Calculations on Ag3Au2In in Pmmm with r²SCAN yield a net magnetization of 0.00 μB per atom.
Calculations on the (100) facet of NbAlMnO₅ in P1̄, #2 with r2SCAN+U yield a specific surface energy of 0.87 J m⁻².
Calculations on Hg₉Y₂Ge₄F₂₄ in P1̄, #2 with r2SCAN+D4 yield a volume of 16.1 Å³/atom.
With r²SCAN, we obtain for Sc₂O₃ (scandium sesquioxide) in Pna2₁, #33 a static k value of 18.6. Measurements on Sc2O3 (phase not stated) find a static permittivity of 14 (single crystal, 298 K, 50 Hz to 50 kHz).
With r2SCAN+rVV10, we obtain for SF₄ (sulfur(IV) fluoride) in Fdd2, #43 a ρ_calc of 2.48 g/cm³, an energy above the lowest-energy combination of other phases of 57 meV atom⁻¹ and a cohesive energy of 3.05 eV/atom.
With anisotropic Eliashberg theory in r2SCAN, we obtain for PtIrBa₆ in R3, #146 an anisotropic Eliashberg T_c (r2SCAN) of 0.0 K.
With r²SCAN, we obtain for CdRb₂GeTe₄ in I4̄2m, #121 (temperature: 300) a LTC in the direction of easiest heat flow at 300 K from the phonon Boltzmann equation at the r2SCAN level of 1.25 W/mK, a lattice contribution to the thermal conductivity at 300 K (directional average, single isotope per element, r2SCAN + BTE) of 0.77 W/mK, a four-phonon (4ph) share of scattering among the phonons responsible for heat transport at 300 K from the Peierls–Boltzmann equation in r2SCAN of 12.4 %, a phonon mean free path at 50% cumulative lattice thermal conductivity at 300 K (BTE, r2SCAN) of 11.8 nm, a BTE-calculated LTC along the a axis at 300 K using r2SCAN of 0.52 W/mK and a phonon thermal conductivity along b at 300 K from r²SCAN Boltzmann transport calculations of 0.52 W/mK.
With r²SCAN, we obtain for BeAl2O4 in Pnma (temperature: 300) a LTC in the direction of easiest heat flow at 300 K from the phonon Boltzmann equation at the r2SCAN level of 34.84 W/mK, a lattice contribution to the thermal conductivity at 300 K (directional average, single isotope per element, r2SCAN + BTE) of 28.97 W/mK, a four-phonon (4ph) share of scattering among the phonons responsible for heat transport at 300 K from the Peierls–Boltzmann equation in r2SCAN of 2.9 %, a phonon mean free path at 50% cumulative lattice thermal conductivity at 300 K (BTE, r2SCAN) of 48.5 nm, a BTE-calculated LTC along the a axis at 300 K using r2SCAN of 20.65 W/mK and a phonon thermal conductivity along b at 300 K from r²SCAN Boltzmann transport calculations of 30.85 W/mK. In the lab, it shows a thermal conductivity of 0.23 W/(cm K) (olivine, single crystal).
With Meep, on r2SCAN with the gap of HSE06, we obtain for Ba4La4AlTi7O21N3 in P1 (gap: HSE06) a mask's best-focus shift between two pitches of 10.3 nm and an image contrast of the mask's dense lines of 100 %.
Calculations on ScAgBaTe₃ in Pnma, #62 (temperature: 600, bands: hse06, carriers: electrons, doping: 19) with perturbation theory (r2SCAN) yield a high-frequency dielectric constant used as input to AMSET of 8.7.
Calculations on K2SeS4 in C2/c with HSE06 yield a calculated minimum vertical gap between the valence and conduction bands of 2.09 eV.
Calculations on Ruddlesden–Popper Sr3Ti2O7 in I4/mmm with r²SCAN (remark: without LO-TO splitting) yield a highest Γ-point phonon frequency of 689 cm^-1.
With r²SCAN, we obtain for CdCs₂GeI₆ in Fm3̄m, #225 a ΔH_f of -1.02 eV/atom.
With r²SCAN, we obtain for the (331) facet of CoMnAs in F4̄3m, #216 a specific surface energy of 1.60 J m⁻².
With r2SCAN+rVV10, we obtain for NiGeS in Pmn2₁, #31 a shear modulus of 79 GPa and a Young modulus of 197 GPa.
Calculations on BiAlZnTe in R3m, #160 with HSE06 yield a calculated minimum vertical gap between the valence and conduction bands of 1.03 eV.
Calculations on Mg₆Sc₂N in P3̄m1, #164 with r²SCAN yield a ΔH_f of -0.49 eV/atom.
With Boltzmann equation in r2SCAN, we obtain for MnGe2O5 in Pnma (temperature: 300) a mean phonon Γ/ω (r2SCAN, 300 K) of 2.4 % and a ratio of coherence conductivity κ_c to total lattice thermal conductivity κ_L at 300 K (BTE with the r2SCAN functional) of 8.85 %.
Calculations on Al₂SrGeO₆ in P2₁/c, #14 with G₀W₀@r2SCAN (with r2SCAN's spin-orbit coupling added) yield a calculated lowest direct energy gap at the G0W0 level including spin–orbit interaction of 6.83 eV and a calculated offset of the smallest direct gap above the band gap in G0W0 with SOC of 0.00 eV.
With Boltzmann equation in r2SCAN+U, we obtain for MoGaO₃ in P6₃/mmc, #194 (temperature: 300, grain: 20) a r2SCAN+U BTE mode-averaged phonon linewidth normalized by frequency at 300 K of 0.85 % and a relative contribution of phonon coherences to the lattice thermal conductivity at 300 K (BTE, r2SCAN+U) of 0.54 %.
With HSE06, with r2SCAN's spin-orbit correction, we obtain for SiAs₃ in R3̄m, #166 (wavelength: 850, thickness: 600, diameter: 5, bias: 1.2, gap: HSE06, bands: hse06) a calculated band gap energy E_g of the photodiode material of 0.92 eV.
Calculations on Ge₄S₅ in P3̄m1, #164 with r2SCAN+rVV10 yield a ΔH_f of -0.22 eV/atom.
Calculations on Re₃MoB₄ in P3m1, #156 with r²SCAN yield a ρ_calc of 13.63 g/cm³, a cohesive energy of 6.93 eV/atom and a N(E_F) of 0.336 per eV per atom.
With r²SCAN, we obtain for the (101) surface of Hg3CdO4 in I-42m a specific surface energy of 0.42 J m⁻².